Task: estimate the r2SCAN on HSE06 geometries result for the Sn-F pair (Sn$_{\mathrm{Hf}}$–F$_{\mathrm{O}}$) in monoclinic HfO$_2$ (charge 0, spin 1/2, on the O site with 3 Hf at a mean 2.08 Å, about C1 symmetry, nucleus: O with 2 Hf at 2.01 to 2.10 Å and 1 Sn at 2.05 Å, 2.05 Å from the atom with the most spin) (remark: this charge is never the stable one).
Answer: quadrupole coupling eQVzz/h of ¹⁷O -2.15 MHz and net spin on the atom (in its Voronoi cell) 0.073 electrons